First-principles data

Bi1 Li2 Nb1 O6 [R3] / PBEsol / computed widest gap near the Fermi level 1.609 eV / computed gap between filled and empty levels 1.609 eV
Al3P2As [P3m1], (11-20) surface, 3.9 Å film / RPBE+D3 / electron affinity 3.63 eV
Br3 Mn1 Rb1 [P6$_{3}$/mmc], (10$\bar{1}$0) surface plane, 19.8 Å film / PBE / mean distance to the nearest neighbour 2.892 Å / distance between the film's outermost nuclei 17.57 Å / shortest distance between two atoms 2.663 Å
Al1 N3 Sc2 [Immm], (001) surface plane, 4.6 Å film / PBE / surface energy 2.94 J/m2